At the GGA-PBEsol level, SrMgPdGe2 (I-4m2) (+1.5% shear strain between [100] and [001]) (remark: without LO-TO splitting) shows a maximum zone-center phonon frequency (no LO-TO splitting) of 282 cm⁻¹.
According to GGA-PBEsol, chalcopyrite MgSiAs2 (I-42d) (+5.4% shear strain between [001] and [100]) (remark: without LO-TO splitting) has a maximum zone-center phonon frequency (no LO-TO splitting) of 390 cm⁻¹.